Calculated properties

YScAl2N4 (Fmmm)
functional: r²SCAN
remark: doubtful: it includes the strain energy of another functional's geometry
energy relative to the Pmm2 order with 46% unlike pairs: 31.99 meV/atom

YScIn2N4 (C2)
functional: rSCAN
remark: doubtful: it includes the strain energy of another functional's geometry
energy relative to the Pmm2 order with 46% unlike pairs: 8.477 meV/atom